DFT results

Formula & Symmetry & System & Theory & Mean distance to the nearest neighbour [Å] & Distance between the film's outermost nuclei [Å] & Shortest distance between two atoms [Å] \\
\hline
IrRuO$_4$ & Cmmm & (010) facet, 12.6 Å film & r2SCAN meta-GGA & 1.946 & 12.03 & 1.881 \\
Mg2LaZn2Sn2 & R-3m & (11-20) surface, 4.7 Å film & r2SCAN meta-GGA & 2.790 & 2.876 & 2.507 \\
Pt4Zn3Ga & I4/mmm & (100) surface, 8.0 Å film & r2SCAN meta-GGA & 2.614 & 6.697 & 2.535 \\
CrMoCN & P-3m1 & (11-20) surface, 4.1 Å film & r2SCAN meta-GGA & 1.947 & 2.707 & 1.850 \\